rhombohedral Mg2Zn3Se5 in R3m, rhombohedral / MACE-MPA-0 (machine-learned potential) / lowest ω_opt(Γ) (< 0 if imaginary): 31.83 1/cm